Calculated properties

When a top Al atom (originally bonded to 6 F) carrying 3 hfac (the surface has 3 F fewer) on α-AlF3(01-12) at its sixfold site (1.92 nm² cell) is calculated with r2SCAN+rVV10 (remark: a state may be metastable), the Bader net atomic charge (NAC) of Al is 2.64 e, the total net charge on the ligands (Bader) is -2.61 e, the outward atomic displacement of Al is 1.63 Å, the shortest surface bond of the Al atom is 1.74 Å and the Nb(Al–surface), remaining is 2.
We ran r2SCAN+rVV10 on a top Al atom (originally bonded to 3 O and 3 F) carrying 1 NH2 (the surface has 1 F fewer) on fluorinated α-Al2O3(0001), with 15.3 F per nm² (1.37 nm² cell) and found that its Bader net atomic charge (NAC) of Al is 2.60 e, its total net charge on the ligands (Bader) is -0.79 e, its outward atomic displacement of Al is 0.04 Å, its shortest surface bond of the Al atom is 1.77 Å and its Nb(Al–surface), remaining is 5.